Computed values

W(NtBu)2(NMe2)2 adsorbed on bare TiN(111), ending in Ti (0.68 intact molecules per nm²) was studied in r²SCAN+rVV10 (remark: partly dissociated, with a bond stretched by over 18%; may include a change of the slab's magnetic state; the slab's magnetism is unchecked; the slab's magnetism is probably much exaggerated; at best metastable, as a reacted form is lower in r2SCAN+rVV10), where its shortest bond from adsorbate W to surface Ti equals 2.51 Å, its shortest bond from adsorbate C to surface Ti equals 2.42 Å, its shortest bond from adsorbate N to surface Ti equals 2.12 Å, its shortest bond from adsorbate H to surface Ti equals 2.12 Å, its largest change in W-N bond length on adsorption equals 0.444 Å and its largest change in C-N bond length on adsorption equals 0.091 Å.

the reaction AlH2(dmap)* → AlH(dmap)* + H* on Al/Cu-terminated θ-CuAl2(101) (dmap: 1-dimethylamino-2-propoxide) was studied in harmonic transition-state theory on r²SCAN+rVV10//rev-vdW-DF2 (remark: the same calculation in rev-vdW-DF2 missed its lab check on barriers; the path may not begin at the reactant's pose), where its log10 of the backward rate constant in s⁻¹ (300 °C, per site at unit coverages) equals 6.7 and its log10 of the reaction probability per collision from the gas (300 °C) equals 0.0.

a single Al adatom at an Ta-substituted B-type step of Al(111), with every second edge atom replaced by Ta was studied in transition-state theory on PBEsol with r²SCAN+rVV10's prefactor (remark: the same calculation in r2SCAN+rVV10 missed its lab check on barriers; the added element's arrangement is assumed; the prefactor is assumed, and may be tenfold off; only a scale, as the barrier is under 3 kT), where its rate per path of descending the step by exchange (250 °C) equals 2.3e+11 s⁻¹ and its rate per path of descending the step by exchange (400 °C) equals 4e+11 s⁻¹.

The reaction Si-Si + HCl → Si-Cl + H-Si of one molecule with one Si-Si bond in amorphous SiOₓ with x = 1.5 (modelled as Si44O66) (at one 2.33 Å bond picked as typical, with the attacked Si bonded to 3 O and 1 Si, and the leaving Si to 1 O and 3 Si at angles of 104°, 108° and 114° to the bond) was studied in rev-vdW-DF2 on r²SCAN+rVV10 geometries (remark: the same calculation in r2SCAN+rVV10 missed its lab check on reaction energies; the glass is a bond-switching model), where its reaction energy (from the free gas and the empty glass, negative if favourable) equals 0.26 eV.

BAs (F-43m) with a substitutional germanium concentration of 1.1×10²¹ cm⁻³ (3.12% of the boron sublattice) (non-SOC calculation, ordered array of neutral impurities, host at its undoped r2SCAN lattice constants) was studied in TASK on r²SCAN geometries (remark: the same calculation in HSE06 missed its lab check), where its computed change in the band gap (undoped host with as many electrons in jellium) equals -0.020 eV, its optical effective mass (undoped host with as many electrons in jellium) equals 0.347 m_e and its unscreened plasma energy (undoped host with as many electrons in jellium) equals 2.13 eV.

the reaction Ni(CH2CHCH2)(Cp)* → Ni(cyclo[CCHCHCHCH])(CH2CHCH2)* + H* on Si-terminated NiSi2(111) precovered with 5.2 CH3 per nm² (1.15 nm² cell) was studied in rev-vdW-DF2 (remark: this method missed its lab check on clean surfaces' barriers; only an estimate, as no saddle converged), where its activation barrier from the adsorbed reactant equals 0.87 eV, its energy of the transition state relative to the gas-phase reactant equals 0.15 eV and its energy of the transition state less that on the clean surface, both relative to the gas equals 0.88 eV.

Within HSE06 on r²SCAN geometries, an O atom (neighbours Zn at 1.89 Å (which has 4 O), Zn at 1.91 Å (4 O), Zn at 2.00 Å (3 O), Zn at 2.04 Å (4 O); 3.69 Å from the defect) at an O vacancy holding one H (charge -1; as H on metal; the missing O was bonded to 1 Ga and 3 Zn; nearest metals Ga at 1.8 Å, Zn at 2.1 Å, Zn at 2.2 Å, Zn at 2.8 Å and Zn at 3.2 Å) in amorphous Ga-Zn oxide (Ga:Zn = 1:2) (remark: such values missed their lab check; a learned potential made the glass; metals trap two of the electrons, and in HSE06 such forms are almost never as stable as charge +1; the sign means little, as η is near 1) is found to have a quadrupole coupling C_Q of ¹⁷O of -2.11 MHz and a field-gradient asymmetry η of 1.

Within DD-PBE0 on HSE06 geometries, a complex of a N dopant on an O site and a Sr dopant on a Hf site (NO–SrHf) in o-HfO2 (space group #29) (charge 0, spin 1/2, on the O site with 3 Hf at a mean 2.10 Å, about C1 symmetry, nucleus: N with 1 O at 1.38 Å, 2 Hf at 2.16 to 2.17 Å and 1 Sr at 2.71 Å, part of the defect and with the most spin) (remark: the electron may be partly the host's own) is found to have an isotropic ¹⁴N hyperfine coupling a of 26.6 MHz, an axial ¹⁴N hyperfine coupling b (A∥ = a + 2b) of 39.1 MHz, a quadrupole coupling eQVzz/h of ¹⁴N of -6.68 MHz and a net spin on the atom (in its Voronoi cell) of 0.740 electrons.